Computed values

| compound | space group | case | theory | remark | result | experiment |
|---|---|---|---|---|---|---|
| orthorhombic Yb5Ag3 | Fmmm, #69 | - | HSE06 | - | DOS near EF (about ±0.4 eV) 0.520 states/eV per atom | - |
| tetragonal Sc3Rh2Ag(110) slab | P4/mmm, #123 | 6.8-Å-thick slab | HSE06 | - | DOS near EF (about ±0.2 eV) 0.537 states/eV per atom | - |
| rhombohedral CdInSbSe(11-20) slab | R3m, #160 | 9.0-Å-thick slab | HSE06 | - | calculated E_gap 1.7 eV | - |
| orthorhombic AlB2P3 | Pmm2, #25 | neutral vacancy on the P sublattice (VP) (next to 4 B), 48-atom cell, chemical potentials of the pure elements | rSCAN | doubtful: it includes the strain energy of another functional's geometry | E_f 5.1 eV | - |
| trigonal Ti3Co2Ga3 | P31m, #157 | neutral vacancy on the Ga sublattice (VGa), 24-atom cell, chemical potentials of the pure elements | r2SCAN | - | E_f 2.6 eV | - |
| monoclinic Sc2Ir3Rh3B4 | P2/m, #10 | Pt on the Rh site (PtRh) (site 1 of 3), 1/6 substitution | HSE06 | - | ΔE_sub 0.6 eV | - |
| Hf2AlN MAX phase | - | neutral vacancy on the N sublattice (VN), 32-atom cell, chemical potentials of the pure elements | OFR2 | doubtful: it includes the strain energy of another functional's geometry | E_f 4.9 eV | - |
| monoclinic Al5AsP3Sb | Cm, #8 | - | MACE-MPA-0 (machine-learned potential) | - | speed of sound (longitudinal, polycrystalline) 6.620 km s⁻¹; transverse elastic wave velocity in the polycrystal 3.550 km s⁻¹; θD from the mean sound velocity 416.9 K | - |
| monoclinic Nb6Mo5Ge | C2/m, #12 | - | HSE06 | - | DOS near EF (about ±0.4 eV) 0.482 states/eV per atom | - |
| chalcopyrite AgAlSe2 | I-42d | - | HSE06 | - | D_calc 4.917 g/cm³; average nearest-neighbor distance ⟨dNN⟩ 2.465 Å; cell parameter a 6.005 Å; c 10.97 Å; average distance between Se and its 4 nearest neighbours 2.534 Å | density 5.07 g/cm³ (chalcopyrite, X-ray), a = 5.968, c = 10.77 Å (chalcopyrite, 298 K) |
| orthorhombic LaTaN2O | Pmc21, #26 | Ca on the La site (CaLa) (8-fold site), 1/8 substitution | r2SCAN | - | M_tot per cell 1 μ_B; largest local spin magnetic moment μ_spin 0.175 μ_B | - |
| SiP2 | - | S substituting for P (site 2 of 4) in a sheet, 1 in 32 | N12 | doubtful | E_vac − EF 4.0 eV | - |
| tetragonal ZnTiN2 | I-42d, #122 | neutral F interstitial (F_{i}), periodic cell with 40 atoms | PBEsol | doubtful | M_tot per cell 0.443 μ_B; largest local spin magnetic moment μ_spin 0.037 μ_B | - |
| tetragonal AuAgIn(110) slab | I4mm, #107 | 9.0-Å-thick slab | PBEsol | - | surface energy γ 0.7 J m-2 | - |
| orthorhombic Sc2S2Se | Immm, #71 | P on the Se site (PSe), 1/7 substitution | SevenNet-l3i5+D3(BJ) (machine-learned potential) | - | ΔE_sub 1.8 eV | - |
| B2 CoGa | - | As on the Ga site (AsGa), 1/16 substitution | r2SCAN | - | DOS near EF (about ±0.4 eV) 0.457 states/eV per atom; near-EF spin polarization 16.67 %; M_tot per cell 8.735 μ_B; largest local spin magnetic moment μ_spin 0.796 μ_B | - |
| monoclinic InGa3As4 | Pm, #6 | neutral native In interstitial (In_{i}), periodic cell with 32 atoms | PBEsol | doubtful: a label or description may not fit the structure that was computed | calculated E_LUMO − E_HOMO 0.000 eV | - |
| monoclinic Ru3Co2Al5 | P2/m, #10 | - | PET-OMat-S (machine-learned potential) | - | enthalpy of formation -0.6 eV per atom | - |
| rhombohedral Ti2CuAl4(11-20) slab | R3m, #160 | 5.6-Å-thick slab | PBEsol | - | E_vac − EF 3.9 eV | - |
| Pd2GeO6 | - | As substituting for O (next to 2 Ge and 1 Pd) in a sheet, 1 in 30 | SCAN+rVV10 | doubtful | CBM depth below vacuum 6.4 eV | - |
| tetragonal V5Al4(110) slab | I4/mmm, #139 | 18.4-Å-thick slab | r2SCAN | - | surface energy γ 1.9 J m-2 | - |
| tetragonal Ti4FeZn(110) slab | P4/mmm, #123 | 6.2-Å-thick slab | PBEsol | - | calculated E_gap 0.0 eV | - |
| Cu8Sb | - | (110) film, about 11 Å thick, with Au for the outermost Cu | HISS | - | calculated E_gap 0.0 eV | - |
| PtAu4Ag | Cmc21 | (010) surface, 22.1 Å film | HSE06 | doubtful: it includes the strain energy of another functional's geometry | surface energy γ 1.1 J m-2 | - |